DFT results

HSE06 predicts that interstitial Co in amorphous Zr2Al2O7 (remark: this method failed its lab check; a learned potential made the glass; the carrier often lies away from the defect) has a site-to-site spread (1σ) of the (+4/+3) transition level above the valence band maximum of 0.39 eV and a site-to-site spread (1σ) of the (+4/+2) transition level above the valence band maximum of 0.15 eV.
HSE06 predicts that carbon in an interstitial position in amorphous germanium-oxygen (33.3 at.% Ge and 66.7 at.% O) (remark: this method failed its lab check; a learned potential made the glass) has a site-to-site spread (1σ) of the (+2/0) transition level above the valence band maximum of 0.30 eV.
HSE06 gives a chromium substitutional on tungsten in amorphous tungsten-oxygen (25 at.% W and 75 at.% O) (remark: this method failed its lab check; a learned potential made the glass) a site-to-site spread (1σ) of the (-2/-3) transition level above the valence band maximum of 0.88 eV.
HSE06 gives a bismuth substitutional on lanthanum in amorphous lanthanum-aluminum-oxygen (20 at.% La, 20 at.% Al and 60 at.% O) (remark: this method failed its lab check; a learned potential made the glass) a site-to-site spread (1σ) of the (+1/0) transition level above the valence band maximum of 0.13 eV and a site-to-site spread (1σ) of the (0/-1) transition level above the valence band maximum of 0.20 eV.
HSE06 predicts that cobalt in an interstitial position in amorphous tantalum-oxygen (28.6 at.% Ta and 71.4 at.% O) (remark: this method failed its lab check; a learned potential made the glass; the carrier often lies away from the defect) has a site-to-site spread (1σ) of the (+4/+3) transition level above the valence band maximum of 0.22 eV and a site-to-site spread (1σ) of the (+4/+2) transition level above the valence band maximum of 0.16 eV.
HSE06 predicts that interstitial Ag in amorphous HfAl2O5 (remark: this method failed its lab check; a learned potential made the glass) has a site-to-site spread (1σ) of the (+3/+2) transition level above the valence band maximum of 0.28 eV and a site-to-site spread (1σ) of the (+3/+1) transition level above the valence band maximum of 0.21 eV.
HSE06 gives a rhodium substitutional on hafnium in amorphous hafnium-oxygen (33.3 at.% Hf and 66.7 at.% O) (remark: this method failed its lab check; a learned potential made the glass) a site-to-site spread (1σ) of the (0/-1) transition level above the valence band maximum of 0.24 eV, a site-to-site spread (1σ) of the (-1/-2) transition level above the valence band maximum of 0.48 eV, a site-to-site spread (1σ) of the (-2/-3) transition level above the valence band maximum of 0.46 eV and a site-to-site spread (1σ) of the (-1/-3) transition level above the valence band maximum of 0.30 eV.
HSE06 gives a niobium substitutional on zinc in amorphous indium-gallium-zinc-oxygen (14.3 at.% In, 14.3 at.% Ga, 14.3 at.% Zn and 57.1 at.% O) (remark: this method failed its lab check; a learned potential made the glass; only 2 of 6 sites gave a value) a site-to-site spread (1σ) of the (+3/+2) transition level above the valence band maximum of 0.29 eV and a site-to-site spread (1σ) of the (+2/+1) transition level above the valence band maximum of 0.52 eV.
HSE06 predicts that a copper substitutional on aluminum in amorphous aluminum-nitrogen (50 at.% Al and 50 at.% N) (remark: this method failed its lab check in oxides; a learned potential made the glass) has a site-to-site spread (1σ) of the (-1/-2) transition level above the valence band maximum of 0.47 eV.
HSE06 predicts that a zinc substitutional on silicon in amorphous silicon-oxygen (33.3 at.% Si and 66.7 at.% O) (remark: this method failed its lab check; a learned potential made the glass; HSE06 spreads holes too much in silica) has a site-to-site spread (1σ) of the (0/-1) transition level above the valence band maximum of 0.33 eV.
HSE06 gives a carbon substitutional on lanthanum in amorphous lanthanum-oxygen (40 at.% La and 60 at.% O) (remark: this method failed its lab check; a learned potential made the glass) a site-to-site spread (1σ) of the (+1/0) transition level above the valence band maximum of 0.48 eV, a site-to-site spread (1σ) of the (0/-1) transition level above the valence band maximum of 0.78 eV and a site-to-site spread (1σ) of the (+1/-1) transition level above the valence band maximum of 0.25 eV.
HSE06 gives Cr on Mg's site in amorphous MgAl2O4 (remark: this method failed its lab check; a learned potential made the glass) a site-to-site spread (1σ) of the (+2/+1) transition level above the valence band maximum of 0.47 eV, a site-to-site spread (1σ) of the (+1/0) transition level above the valence band maximum of 0.54 eV and a site-to-site spread (1σ) of the (+3/+1) transition level above the valence band maximum of 0.17 eV.